## intermetallic LaHg2Zn [Fm-3m]
BLYP results
cell volume per atom: 26.9 Å3/atom

## palladium telluride (Pd2Te3) [R-3m]
r²SCAN+rVV10 results
cell volume per atom: 23.1 Å3/atom

## strontium platinum nickel oxide (Sr2PtNiO6) [R-3], -0.5% (11-20) biaxial strain
PBEsol results
cell volume per atom: 11.6 Å3/atom

## KLaSn2O6 [I-42m]
MACE-MPA-0 (machine-learned potential) results
cell volume per atom: 13.6 Å3/atom